Calculated properties

Pb3S2Se(11-20) surface (P-3m1, no. 164), 4.2 Å film by HSE06 hybrid DFT → valence band maximum below the vacuum level 5.2 eV
WTiO4 (I-4m2), (100) surface, 3.9 Å film by DFT (PBEsol) → electronic density of states near the Fermi level (within about 0.2 eV) 0.496 states/eV per atom
ordered Zn0.75Cd0.25Se0.5S0.5 (Pm, no. 6) by DFT (PBEsol) → volume per atom 22 Å³ per atom
α-SnO (P4/nmm), sheet, 2 layers by vdW-DF-cx → calculated minimum direct band gap 2.179 eV [experimental value: bulk SnO (P4/nmm): smallest direct gap 2.27 eV]